r2SCAN meta-GGA run on CaRhIn in Pnma, #62, r2SCAN structure, axes b < a < c finished: G/A (ballistic) across (111) = 0.528 ×10¹⁵ S/m²
LAK run on AuIn2 in Fm-3m, r2SCAN structure finished: G/A (ballistic) across (001) = 0.659 ×10¹⁵ S/m², G/A (ballistic) across (110) = 0.644 ×10¹⁵ S/m², G/A (ballistic) across (111) = 0.670 ×10¹⁵ S/m²
r2SCAN+SOC run on Pd3In in Pm-3m, #221 (remark: not checked against measurements) finished: G/A (ballistic) across (001) = 0.723 ×10¹⁵ S/m², G/A (ballistic) across (110) = 0.742 ×10¹⁵ S/m², G/A (ballistic) across (111) = 0.744 ×10¹⁵ S/m², average Sharvin conductance per unit area over all plane orientations = 0.734 ×10¹⁵ S/m²
r2SCAN meta-GGA run on LaRuSi3 in I4mm, r2SCAN structure finished: G/A (ballistic) across (001) = 0.529 ×10¹⁵ S/m², G/A (ballistic) across (100) = 0.393 ×10¹⁵ S/m², G/A (ballistic) across (110) = 0.377 ×10¹⁵ S/m², G/A (ballistic) across (101) = 0.420 ×10¹⁵ S/m², G/A (ballistic) across (111) = 0.395 ×10¹⁵ S/m²
r2SCAN+SOC run on YCuSi in P63/mmc, #194, r2SCAN structure finished: G/A (ballistic) across (0001) = 0.233 ×10¹⁵ S/m², G/A (ballistic) across (10-10) = 0.294 ×10¹⁵ S/m², G/A (ballistic) across (11-20) = 0.297 ×10¹⁵ S/m², G/A (ballistic) across (10-11) = 0.285 ×10¹⁵ S/m²
r2SCAN meta-GGA run on Al6Re in Cmcm (remark: not checked against measurements) finished: G/A (ballistic) across (001) = 0.319 ×10¹⁵ S/m², G/A (ballistic) across (100) = 0.190 ×10¹⁵ S/m², G/A (ballistic) across (010) = 0.288 ×10¹⁵ S/m², G/A (ballistic) across (110) = 0.242 ×10¹⁵ S/m², G/A (ballistic) across (101) = 0.244 ×10¹⁵ S/m², G/A (ballistic) across (011) = 0.286 ×10¹⁵ S/m²
DFT (PBEsol) run on La5Ni6In11 in Cmmm, #65, r2SCAN structure, axes c < a < b finished: G/A (ballistic) across (111) = 0.262 ×10¹⁵ S/m²
DFT (PBEsol) run on Lu3Ge4 in Cmcm, #63, r2SCAN structure, axes a < b < c finished: G/A (ballistic) across (001) = 0.297 ×10¹⁵ S/m², G/A (ballistic) across (100) = 0.327 ×10¹⁵ S/m², G/A (ballistic) across (010) = 0.257 ×10¹⁵ S/m², G/A (ballistic) across (110) = 0.319 ×10¹⁵ S/m², G/A (ballistic) across (101) = 0.326 ×10¹⁵ S/m², G/A (ballistic) across (011) = 0.259 ×10¹⁵ S/m²